{"formula": "tetragonal TiHfIr₂", "sg": "P4/mmm, tetragonal", "xc": "SevenNet-l3i5 (machine-learned potential)", "heat of formation [eV per atom]": -0.87}